[r2SCAN] Sc2NiRh (P4/mmm) (remark: metallic, and in good metals electrons carry most of the heat): Pugh's ratio B/G = 2.75, longitudinal sound velocity v_L = 5.51 km s⁻¹, transverse wave speed c_T = 2.73 km s⁻¹, Debye velocity = 3.06 km s⁻¹, T_Debye = 361 K, minimal lattice thermal conductivity (k_min) = 0.96 W m-1 K-1
[r2SCAN+rVV10] C10H8N2O4 (P21): m_e* (DOS) = 11 m_e, conduction band effective density of states N_c at 300 K = 9.3e+20 cm⁻³, energy separation to the next conduction band = 0.00 eV, hole eff. mass = 12 m_e, hole DOS effective mass = 10 m_e, effective valence band density of states (300 K) = 8.5e+20 cm⁻³
[r2SCAN] VNi6Ir2 (C2/m): magnetic polarization J = 0.41 T, Fermi-level spin polarization = -39 %
[r2SCAN+rVV10] Sb2Se (P-3m1): elastic constant C11 = 92.7 GPa, elastic constant C12 = 29.9 GPa, elastic constant C13 = 25.5 GPa, elastic constant C33 = 32.0 GPa, elastic constant C44 = 28.6 GPa, elastic constant C14 = -15.5 GPa
[r2SCAN] Ti2Fe4Ga3 (P-3m1): magnetization M = 0.00 μ_B/atom
[r2SCAN] Pd3CuBe2 (P4/mmm): orbital-resolved DOS at E_F for Pd 4d (eV⁻¹ per Pd atom) = 0.16, orbital-resolved DOS at E_F for Cu 3d (eV⁻¹ per Cu atom) = 0.13
[r2SCAN] MoNi2Pd (P4/mmm): optical reflectivity R at 450 nm = 65 %, optical reflectivity R at 550 nm = 64 %, optical reflectivity R at 633 nm = 62 %, optical reflectivity R at 650 nm = 63 %
[r2SCAN] FeCuZn2 (P4/mmm): ΔE_f = -0.05 eV atom⁻¹
[r2SCAN] Cs2Hg5 (C2/m): optical reflectivity R at 450 nm = 34 %, optical reflectivity R at 550 nm = 34 %, optical reflectivity R at 633 nm = 30 %, optical reflectivity R at 650 nm = 30 %
[r2SCAN] Ag2ZnIn2S5 (Cm): m_e* (DOS) = 0.15 m_e, conduction band effective density of states N_c at 300 K = 1.5e+18 cm⁻³, energy separation to the next conduction band = 1.58 eV, hole eff. mass = 0.78 m_e, hole DOS effective mass = 1.9 m_e, effective valence band density of states (300 K) = 6.4e+19 cm⁻³
[r2SCAN] SrNiCu2 (R-3m): ΔE_f = -0.03 eV atom⁻¹
[r2SCAN] skutterudite Ge3Ir2Se3: pressure derivative of the band gap = 22.9 meV/GPa, computed hydrostatic deformation potential of the gap (dE_g/dlnV) = -2.76 eV, computed change in the smallest direct energy gap per unit volumetric strain = -2.76 eV, modulus of hydrostatic compression = 120 GPa